Simulation summary

Formula & Symmetry & Functional & Volume [Å³ per atom] \\
\hline
LaFe$_{3}$Sn$_{2}$ & No. 191 & WC & 19 \\